DFT results

optB88-vdW gives NiCuGaAl in F-43m, #216 a formation enthalpy of -0.28 eV per atom.
rVV10 gives Hf2V2CN3 in Pmm2, #25 (remark: doubtful: it includes the strain energy of another functional's geometry) a formation enthalpy of -1.17 eV per atom.
LDA predicts that PtSiS in Pca21 (remark: doubtful: it includes the strain energy of another functional's geometry) has a formation enthalpy of -0.87 eV per atom.
HSE predicts that Al5N2AsSb2 in R3m, #160 (remark: doubtful: it relaxed to a cell whose proportions differ from the given one's by over 8%) has a formation enthalpy of -0.21 eV per atom.
r²SCAN gives Mg4ZnCdSe6 in C2/m, #12 a formation enthalpy of -1.15 eV per atom.
HSE gives Ti4C3 in C2/m, #12 a formation enthalpy of -0.88 eV per atom.
mBEEF predicts that ZrSi3C4 in R3m, #160 has a formation enthalpy of -0.17 eV per atom.
LDA gives LiLaYC3O9F in P3m1, #156 a formation enthalpy of -2.66 eV per atom.
GGA-PBEsol gives ordered Ba0.5Sr0.5Nb2O6 in P2/m, #10 a formation enthalpy of -2.92 eV per atom.
r²SCAN gives ordered Mg0.2Cd0.4Zn0.4Se in I-4m2, #119 a formation enthalpy of -0.92 eV per atom.
GGA-PBEsol gives TiPtPdZn in I-4m2 a formation enthalpy of -0.75 eV per atom.
r2SCAN+rVV10 gives Ga6N5P in P31m, #157 a formation enthalpy of -0.56 eV per atom.
HSE predicts that YAsO3 in R3m, #160 has a formation enthalpy of -2.55 eV per atom.
GGA-PBEsol predicts that Ti2Ta4N3 in Cm, #8 has a formation enthalpy of -1.22 eV per atom.
HSE predicts that La3AlC in Pm-3m (remark: doubtful: it includes the strain energy of another functional's geometry) has a formation enthalpy of -0.29 eV per atom.
r²SCAN gives Cd3Ga3Sb3SeS2 in Cm, #8 a formation enthalpy of -0.51 eV per atom.
optB88-vdW gives MgScZr2 in Pmm2, #25 (remark: doubtful: it includes the strain energy of another functional's geometry) a formation enthalpy of 0.02 eV per atom.
MACE-MPA-0 (machine-learned potential) predicts that Ba2La2O5 in C2/m, #12 has a formation enthalpy of -3.15 eV per atom.
WC predicts that Ba2Ag in P-3m1, #164 has a formation enthalpy of -0.02 eV per atom.
rSCAN gives Nb2Cu3Ag in P-6m2, #187 (remark: doubtful: it includes the strain energy of another functional's geometry) a formation enthalpy of 0.09 eV per atom.
HSE gives La3AuIn2 in P4/mmm, #123 a formation enthalpy of -0.68 eV per atom.
RPA@r2SCAN gives SbRhF6 in R-3, #148 (remark: doubtful: it includes the strain energy of another functional's geometry) a formation enthalpy of -1.88 eV per atom.
HSE gives CaAl2P2 in R-3m, #166 a formation enthalpy of -0.84 eV per atom.
HSE gives RbNaAg2Te2 in P-3m1 a formation enthalpy of -0.72 eV per atom.